Calculated properties

When ordered Zr0.25Ti0.75Ag in P4mm is calculated with PET-MAD-S 1.6 (machine-learned potential) (remark: without LO-TO splitting), the highest-frequency Γ mode without LO–TO splitting is 266 1/cm.
We ran MS1 on Cr2CSn in P63/mmc (remark: doubtful: it includes the strain energy of another functional's geometry) and found that its formation energy from the elements is 0.17 eV/atom.
We ran r²SCAN on L12 Zn3Nb and found that its lowest zone-center optical phonon frequency (negative if imaginary) is 147.9 1/cm.
When Cu3PtRh2 in Pm is calculated with r2SCAN+SOC, the average volume per atom is 13.0 Å³ per atom.
We ran r2SCAN+D3(BJ) on InAl3PAsSb2 in Amm2 and found that its calculated bandgap energy is 0.89 eV.
We ran PET-OMAD-S (machine-learned potential) on MgCd3Te4 in I-42m and found that its average volume per atom is 34.0 Å³ per atom.
When Cd4SbAsBr2 in I-4 is calculated with GGA-PBEsol, the incompressibility is 32 GPa.
When ordered Cd0.8Zn0.2Te in I-4m2 is calculated with HSE, the calculated Eg^dir is 1.604 eV. Experiment gives Cd0.8Zn0.2Te (alloy, F-43m) an optical gap of 1.57 eV (300 K, transmission cut-on energy, optical transmission).